First-principles data

Task: estimate the MACE-MPA-0+D3(BJ) (machine-learned potential) result for Ba2Br2HgO2 (No. 12) (remark: without LO-TO splitting).
Answer: highest zone-center phonon 539 cm⁻¹

Q: What does DFT-PBEsol give for the neutral O vacancy (VO) (site 4 of 6) in Hf3O8Zr (No. 38) (24-atom supercell, referenced to the pure elements)?
A: The formation energy is 6.18 eV.

Task: estimate the DFT-PBEsol result for Ag2AuRbSe2 (No. 12).
Answer: longitudinal speed of sound in a polycrystal 2.008 km/s, transverse speed of sound in a polycrystal 1.153 km/s and elastic Debye temperature 123.8 K

Task: estimate the DFT-PBEsol result for the (11-20) surface of SrCaCu2P2 (P-3m1) (8.0 Å film).
Answer: electron affinity 2.74 eV